compound, space group, case, functional, remark, result
HgPbS2, R-3m, using the CdHgS2 cell parameters, GGA-PBEsol, -, N(E) within ~0.2 eV of EF 0.213 states/eV per atom; ⟨vF⟩ 6.086 10⁵ m/s
Cr3C2N, P-62m, (0001) plane strained biaxially by -1.6%, GGA-PBE, doubtful, N(E) within ~0.2 eV of EF 0.407 states/eV per atom; E(ε) − E(0) 10.69 meV per atom; mean in-plane stress σ∥ (positive = tensile) -12.65 GPa